Computed values

rev-vdW-DF2 gives HfSSe (P63mc) a hole mass (harmonic mean over directions) of 0.303 m_e, a shear modulus (Hill average) of 22.14 GPa, a Young's modulus (Hill average) of 55.06 GPa, an elastic constant C11 of 128.2 GPa and an elastic constant C12 of 26.25 GPa.
HLE17 predicts that Ca2SrBaSe8 (P422, tetragonal) has a hole mass (harmonic mean over directions) of 0.536 m_e.